Simulation summary

1. H at an interstitial site in amorphous In-Ga-Zn oxide (In:Ga:Zn = 2:3:1 at. ratio): HISS (remark: a learned potential made the glass; leaves out levels buried in the valence band) standard deviation over sites of the filled Kohn-Sham level of H (charge -1) 0.24 eV